compound & symmetry & system & method & remark & result \\
\hline
NiAs-type ScTe & P63/mmc & +1% biaxial strain in the (11-20) plane & TPSS & - & density of states within about 0.2 eV of the Fermi energy 0.826 states/eV per atom; average Fermi velocity 2.936 10⁵ m/s \\
ordered Hf$_{0.75}$Zr$_{0.25}$ & Pmm2, #25 & on the lattice of Sc3Zr & LDA & - & density of states within about 0.2 eV of the Fermi energy 0.954 states/eV per atom; average Fermi velocity 3.133 10⁵ m/s \\
Co2N & Pnnm & +5.4% shear strain between [001] and [100] & LDA & - & density of states within about 0.2 eV of the Fermi energy 0.857 states/eV per atom; E(ε) − E(0) 9.296 meV atom⁻¹; stress in shear 6.374 GPa \\
MgRhNiIn & F$\bar{4}$3m, #216 & - & r2SCAN+rVV10 & - & density of states within about 0.2 eV of the Fermi energy 0.533 states/eV per atom; average Fermi velocity 4.590 10⁵ m/s \\
Lu$_2$AsBi & R$\bar{3}$m, #166 & - & HSE06 & - & density of states within about 0.2 eV of the Fermi energy 0.116 states/eV per atom; Voigt–Reuss–Hill shear modulus 47.19 GPa; Young's modulus (Voigt–Reuss–Hill average) 115.6 GPa; second-order elastic constant C$_{11}$ 125.6 GPa; second-order elastic constant C$_{12}$ 34.23 GPa; second-order elastic constant C$_{13}$ 47.20 GPa \\
TiVGe & I4/mmm, #139 & - & LDA & - & density of states within about 0.2 eV of the Fermi energy 0.600 states/eV per atom \\
Hf$_4$CoSi & I422, #97 & - & BLYP & - & density of states within about 0.2 eV of the Fermi energy 1.089 states/eV per atom \\
TiRh3 & Pm-3m & +3% uniaxial strain along [001], other dimensions held & rSCAN & - & density of states within about 0.2 eV of the Fermi energy 0.918 states/eV per atom; average Fermi velocity 4.078 10⁵ m/s; E(ε) − E(0) 13.97 meV atom⁻¹; uniaxial tensile stress (negative in compression) 10.50 GPa \\
CaMg$_6$In$_2$ & P4/mmm, #123 & - & PBEsol+U & - & density of states within about 0.2 eV of the Fermi energy 0.450 states/eV per atom \\
Cu$_2$In & Cmcm, #63 & +1% biaxial strain in the (001) plane & r2SCAN & - & density of states within about 0.2 eV of the Fermi energy 0.268 states/eV per atom; E(ε) − E(0) 0.777 meV atom⁻¹; average in-plane stress (tensile positive) 0.895 GPa \\
AgCu2AsTe4 & I-42m & - & r2SCAN+D3(BJ) & - & density of states within about 0.2 eV of the Fermi energy 0.189 states/eV per atom \\
Au4ZnGe2 & P4/mmm & on the lattice of Rh4ZnGe2 & HSE03+SOC & - & density of states within about 0.2 eV of the Fermi energy 0.236 states/eV per atom \\
rock salt indium monophosphide & - & -0.5% biaxial strain in the (110) plane & HSE06 & - & density of states within about 0.2 eV of the Fermi energy 0.442 states/eV per atom; average Fermi velocity 7.690 10⁵ m/s; E(ε) − E(0) 0.305 meV atom⁻¹; average in-plane stress (tensile positive) -0.620 GPa \\
Mg$_2$HfZn$_6$ & P6/mmm, #191 & - & BEEF-vdW & - & density of states within about 0.2 eV of the Fermi energy 0.451 states/eV per atom \\
NbV$_2$ & Fd$\bar{3}$m, #227 & - & mBEEF & - & density of states within about 0.2 eV of the Fermi energy 1.397 states/eV per atom \\
tetragonal molybdenum monoboride & - & - & LDA & - & density of states within about 0.2 eV of the Fermi energy 0.327 states/eV per atom \\
Ta5V & P4/mmm & +1.5% uniaxial strain along [110] & r2SCAN & - & density of states within about 0.2 eV of the Fermi energy 1.411 states/eV per atom; E(ε) − E(0) 2.058 meV atom⁻¹; uniaxial tensile stress (negative in compression) 2.388 GPa \\
NbV$_2$C$_2$ & R$\bar{3}$m, #166 & - & OFR2 & - & density of states within about 0.2 eV of the Fermi energy 0.516 states/eV per atom \\
In$_2$GaBSb$_2$P$_2$ & Pmm2, #25 & - & PBEsol & - & density of states within about 0.2 eV of the Fermi energy 0.151 states/eV per atom \\
YCr$_2$GeSi & I4mm, #107 & - & PBEsol & not the ground state & density of states within about 0.2 eV of the Fermi energy 0.889 states/eV per atom; spin polarization near the Fermi level 47.10 %; largest local spin magnetic moment μ$_{spin}$ 0.564 Bohr magnetons \\
MAX-phase Ta$_2$GaC & - & -1.2% uniaxial strain along [1-100] & LDA & - & density of states within about 0.2 eV of the Fermi energy 0.384 states/eV per atom \\
Pd2AgSn & P4/mmm & - & SCAN & - & density of states within about 0.2 eV of the Fermi energy 0.431 states/eV per atom \\
Ir$_6$Ge$_2$Si & P$\bar{6}$, #174 & - & HSEsol & - & density of states within about 0.2 eV of the Fermi energy 0.528 states/eV per atom \\
WNbGeSi$_3$ & Cm, #8 & - & r2SCAN & - & density of states within about 0.2 eV of the Fermi energy 0.243 states/eV per atom; direction-averaged Drude plasma frequency 4.187 eV; orientationally averaged ρλ figure of merit 18.38 10⁻¹⁶ Ω m² \\